r²SCAN+rVV10 predicts that the reaction O-Ti(NEtMe)3* + H2O → O-Ti(NEtMe)2(OH)* + HNEtMe (co-reactant's ligand exchange; following O-H* + Ti(NEtMe)4 → O-Ti(NEtMe)3* + HNEtMe; the grafted Ti is bonded to one O of the surface) on hydroxylated anatase TiO2(001) with 4.7 terminal OH/nm² (1.28 nm² slab cell) (remark: the starting surface has a lower form) has a zero-point correction to the adsorption energy before reaction of 0.13 eV and a zero-point correction to the reaction energy (from the separated reactants to the separated products) of 0.10 eV.
r²SCAN+rVV10 predicts that the ligand transfer F* + SiCl4 → Cl* + SiFCl3, which hands Cl to a top Li atom (originally bonded to 5 F) on LiF(100) slab (lateral cell area of 1.18 nm²) has a zero-point correction to the adsorption energy before reaction of 0.01 eV and a zero-point correction to the reaction energy (from the separated reactants to the separated products) of 0.01 eV.
r²SCAN+rVV10 predicts that the reaction InMe3 → InMe2* + Me* (dissociative adsorption) on adsorbate-free GaAs(110) (1.35 nm² slab cell) has a zero-point correction to the adsorption energy before reaction of 0.04 eV and a zero-point correction to the reaction energy (from the separated reactants to the product) of 0.07 eV.
r²SCAN+rVV10 gives the ligand transfer F* + Al(CH3)3 → CH3* + AlF(CH3)2, which hands CH3 to a top Sc atom (originally bonded to 5 F; already with 1 CH3 in place of as many F) on (100) ScF3 at the fivefold site (lateral cell area of 1.62 nm²) a zero-point correction to the adsorption energy before reaction of 0.05 eV and a zero-point correction to the reaction energy (from the separated reactants to the separated products) of 0.02 eV.
r²SCAN+rVV10 gives the etch step XeF2(g) → 2 F (each on 1 Ge) + Xe (near the surface, with no covalent bond to it) (XeF2 breaking its Xe-F bond) on bare Ge(111), with adatoms and rest atoms (2×2) (periodic slab with a lateral area of 1.66 nm²) a zero-point correction to the adsorption energy before reaction of 0 eV and a zero-point correction to the reaction energy (from the separated reactants to the product) of 0.01 eV.
r²SCAN+rVV10 predicts that the reaction Ta-O-H* + SiH(NMe2)3 → Ta-O-SiH(NMe2)2* + HNMe2 (next cycle's ligand exchange; following O-H* + TaCl5 → O-TaCl4* + HCl and then O-TaCl4* + H2O → O-TaCl3(OH)* + HCl and then O-TaCl3(OH)* + H2O → O-TaCl2(OH)2* + HCl and then O-TaCl2(OH)2* + H2O → O-TaCl(OH)3* + HCl and then O-TaCl(OH)3* + H2O → O-Ta(OH)4* + HCl; the grafted Ta is bonded to one O and one OH of the surface) on OH-terminated α-cristobalite SiO2(101) with 4.9 OH nm⁻² as single silanols (periodic cell with a 1.63 nm² cross section) has a zero-point correction to the adsorption energy before reaction of 0.03 eV and a zero-point correction to the reaction energy (from the separated reactants to the separated products) of 0.03 eV.
r²SCAN+rVV10 gives the etch step (*Si)GeHCl2 + H(g) → *Si• + GeH2Cl2(g) (H• breaking the last Ge-Si back bond, from the Ge side) on Si(111):H (1 H per top Si) (periodic slab with a lateral area of 1.15 nm²) a zero-point correction to the adsorption energy before reaction of 0.02 eV and a zero-point correction to the reaction energy (from the separated reactants to the separated products) of 0.19 eV.
r²SCAN+rVV10 predicts that the etch step *ZrBr + HBr(g) → *ZrBr-Br + H (on 1 O), where Br is shared with Zr (HBr splitting its H-Br bond; once the site has reacted with 1 HBr) on clean m-ZrO2 (001) surface (periodic slab with a lateral area of 1.07 nm²) (remark: the surface is metastable, as it has a lower form) has a zero-point correction to the adsorption energy before reaction of 0.04 eV and a zero-point correction to the reaction energy (from the separated reactants to the product) of 0.15 eV.